{"compound": "Be3SrO4", "space_group": "P-62c", "system": "Li substituting for Sr (LiSr)", "method": "r2SCAN with HSE06 band edges", "remark": "further charges may be stable", "emission FWHM at room temperature for electron capture in charge state 0 [eV]": 0.79}